{"formula": "CaRbSbI6", "sg": "P312, #149", "case": "+1.5% biaxial strain parallel to (0001)", "xc": "LDA", "remark": "doubtful: it relaxed to a cell whose proportions differ from the given one's by over 8%", "mean atomic volume [Å³ per atom]": 43}